Computed values

compound  space group  experimental value  method  remark  ρ [g/cm3]
K3MnO4  I-42m  K3MnO4 (phase not stated): density 2.78 g/cm³  r2SCAN+U  elastically unstable  2.68
AsBi3O7  R3m, No. 160  -  r2SCAN  elastically unstable  7.92